Simulation summary

1. surface reaction Rh(CH2CHCH2)(CO)2_ads → Rh(CH2CHCH)(CO)2_ads + H_ads on Rh(211) with 7.5 × 10¹⁴ cm⁻² of preadsorbed O, surface cell area 1.07 nm²: optB88-vdW//rev-vdW-DF2 (remark: the same calculation in rev-vdW-DF2 missed its lab check on clean surfaces' barriers; the layer rearranges into a higher form than its reference, and a lower one may exist) transition-state energy relative to the adsorbed reactant 0.63 eV, transition-state energy relative to the gas-phase reactant -1.67 eV
2. formation of cyclo[CCHCHCHCH]* and CO* from cyclo[C(CO)CHCHCHCH]* on the Ir(100) facet: rev-vdW-DF2 (remark: this method missed its lab check) transition-state energy relative to the adsorbed reactant 0.68 eV, transition-state energy relative to the gas-phase reactant -3.40 eV